Calculated properties

According to GW (G₀W₀@r²SCAN), PbMg₂ZnSe₄ in Pm has a calculated bandgap of 1.90 eV.

According to HSE06+D3, C₆H₇FO₃ in P1 has a calculated bandgap of 6.77 eV.

At the DD-r²SCANH level, C₂H₆Br₅SeTa in Cmc2₁ (under biaxial strain of +0.8% in the (100) plane) shows a calculated bandgap of 4.04 eV.

At the TASK level, CrCo₄Ga₃ in P4/mmm (under 12 GPa pressure) shows a calculated bandgap of 0.00 eV.

At the hybrid DFT (HSE06) level, Sc₂Ru₃Co in R3̄m shows a calculated bandgap of 0.00 eV.

According to evGW0@r²SCAN, BiAs₃Se₆ in P2₁/m (biaxially strained by +1.5% in the (001) plane, cell otherwise fixed) (remark: doubtful: the step to a band edge, which was taken from another method's bands, may not hold here) has a calculated bandgap of 0.94 eV.

At the optB88-vdW level, ScHI₂ in R3m (under +4.5% shear between [11̄00] and [0001]) shows a calculated bandgap of 2.09 eV.

According to rev-vdW-DF2, ordered As₂Se₀.₂₅S₁.₂₅Te₁.₅ in Pm has a calculated bandgap of 0.29 eV.

At the HSEsol level, CaAg2SnSe4 in I-42m shows a calculated bandgap of 1.45 eV.

When unstrained CdSnO3 (ilmenite, R-3) is measured, the band gap is 3.07 eV. At the DD-RSH-CAM level, ilmenite cadmium metastannate (+2% strain along [112̄0], no Poisson relaxation) shows a calculated bandgap of 3.86 eV.

According to hybrid DFT (HSE06), MnMoAs₂ in Pmn2₁ (parallel spin alignment) has a calculated bandgap of 0.00 eV.

At the SCAN level, Au₂CdSnS₄ in Pmn2₁ shows a calculated bandgap of 1.01 eV.

According to hybrid DFT (HSE06), ordered LaNi₂Ga₀.₅Al₁.₅ in P4̄m2 has a calculated bandgap of 0.00 eV.

According to SCAN+rVV10, CoI₃ in C2/m (under uniaxial strain of +0.8% in the [010] direction) has a calculated bandgap of 0.99 eV.

According to WC, TlPbGeO₃F in P6̄m2 has a calculated bandgap of 2.39 eV.

At the MGGAC level, SrMnCl₄ in P2/m shows a calculated bandgap of 3.93 eV.

At the DFT (r2SCAN) level, Hf₂ZrSnO₈ in I4̄2m shows a calculated bandgap of 4.39 eV.

At the HISS level, TiCo6Ge6 in P6/mmm shows a calculated bandgap of 0.00 eV.

At the LAK level, TaC (tantalum monocarbide) in P6̄2m (under biaxial strain of -3% in the (101̄0) plane) shows a calculated bandgap of 0.00 eV.

According to HISS, Nb₈Pd in Fmmm has a calculated bandgap of 0.00 eV.

At the mBEEF level, Pt₂Cu₃ in I4/mmm shows a calculated bandgap of 0.00 eV.

In the lab, Bi4Ti3O12 (phase not stated) shows a band gap of 2.9 eV. At the LDA+U level, Bi4Ti3O12 in I4/mmm shows a calculated bandgap of 1.37 eV.

At the DFT (LDA) level, W₂As₂Se in R3̄m shows a calculated bandgap of 0.00 eV.

According to mBEEF, Cs₂BaF₄ in I4/mmm has a calculated bandgap of 5.80 eV.